Calculated properties

crystal	space group	theory	ratio of the best direction's lattice thermal conductivity to the worst's at 300 K by the Boltzmann equation in r2SCAN	lattice thermal conductivity in its worst direction at 300 K by the Boltzmann equation in r2SCAN [W/(m K)]	mean width of the phonons, as a share of their frequency, in r2SCAN at 300 K [%]	mean lattice thermal conductivity at 300 K by the Boltzmann equation in r2SCAN [W/(m K)]
monoclinic Mg3SeS2	#9	Boltzmann equation in r2SCAN	1.22	12.07	0.7	13.41